First-principles data

Q: What does HSE06-D3(BJ)//r2SCAN+rVV10 give for the etch step (*Ge)(*GeH)2Ge(CH3) + HF(g) → (*Ge)(*GeH)GeF(CH3) + *GeH2 (HF breaking the Ge-Ge chain bond) on Ge(110) surface with each topmost Ge atom bonded to one H atom (cell area 1.36 nm²) (remark: its k-points omit Γ, so the gap may be too wide)?
A: The calculated gap of the thin slab with its surface states (before the step) is 2.47 eV, the highest occupied level of the slab (before the step, relative to vacuum) is -5.03 eV, the lowest unoccupied level of the slab (before the step, relative to vacuum) is -2.57 eV, the calculated gap of the thin slab with its surface states (at the transition state) is 2.31 eV and the calculated gap of the thin slab with its surface states (with the products adsorbed) is 2.42 eV.

Q: What does RPBE//rev-vdW-DF2 give for Co(CO)$_{3}$(NO) adsorbed on the H-precovered (12.8 nm⁻²), Co/Si-terminated CoSi(100) surface (supercell area of 1.17 nm²) (remark: the same calculation in rev-vdW-DF2 missed its lab check on clean surfaces; the layer rearranges into a higher form than its reference, and a lower one may exist; an adsorbed state may be short-lived; it may split as it lands)?
A: The adsorption energy (negative if bound) is 1.30 eV.

Task: estimate the optB86b-vdW on r2SCAN geometries result for a Sb$_{N}$ center in tungsten mononitride [No. 221] (remark: not checked against measurements).
Answer: solution energy (against bulk Sb and N2) 7.47 eV

Q: What does DFT (LDA) give for Ruddlesden-Popper Sr5Ti4O13 with 1 Hf for Ti in 2 formula units (stress-free, space group C2, the ideal Ruddlesden-Popper cell's axes a ≤ b) (remark: not checked against measurements; functionals disagree on whether it's polar; includes local shifts around the defects)?
A: The mean polar displacement of Ti along a is 0.000 Å, the mean polar displacement of Ti along b is 0.000 Å, the mean polar displacement of Ti along c is 0.001 Å and the ionic polarization from formal charges is 0.5 μC/cm².

Q: What does rev-vdW-DF2 give for the reaction Cu(acac)* + H* → Cu* + Hacac* on Al/Cu-terminated θ-CuAl2(101) (Hacac: acetylacetone (enol), acac: acetylacetonate) (remark: the surface itself rearranges; a lower path, on which other bonds change too, may exist; an earlier saddle may be higher)?
A: The Cu-O distance in the transition state (breaking bond) is 3.48 Å, the O-H distance in the transition state (forming bond) is 1.15 Å, the magnitude of the transition state's imaginary frequency (rigid slab) is 758 cm-1, the net Bader charge on the adsorbate in the transition state is -1.85 e and the zero-point correction to the forward barrier is -0.06 eV.

Task: estimate the DFT-r2SCAN result for ZnO:Br (P6₃mc) with [Br] = 5.9×10²⁰ cm⁻³ (1.39% of O sites) (neutral dopants arranged periodically, fixed undoped r2SCAN cell, without spin-orbit interaction) (remark: not checked against measurements).
Answer: Fermi level above the conduction band edge (undoped host with as many electrons in rigid bands) 0.869 eV and density of states at the Fermi level (undoped host with as many electrons in rigid bands) 1.4e+21 per eV per cm³

Task: estimate the HSE06 on r2SCAN geometries result for the recoil ejection of HfF from the surface of initially bare amorphous HfO$_{2}$, with O replaced by 2 F at 2.5 per nm² (outward-normal kick to the whole HfF group incl. shared ligands, 3 Hf-O, 3 Hf-F and 1 F-Hf bonds to the surface, Hf 2.83 Å below the highest atom, 1.19 nm² cell, 0 K) (remark: not checked against measurements; a learned potential made the glass).
Answer: frozen-atom removal energy (to take neutral HfF far away with every atom frozen) 21.01 eV

Task: estimate the PBEsol on r2SCAN geometries result for a recoiling N atom in Si2N2O (sinoite structure, axes c < b < a, bonded to 3 Si, 200-atom cell at 0 K, kicked along [-0.82 0.89 1], 38° from pointing at a bonded neighbour, on a line that passes 1.0 Å from the O atom 2.5 Å ahead, one trajectory after a recoil of 20.6 eV) (remark: not checked against measurements).
Answer: energy stored in the relaxed damage 9.67 eV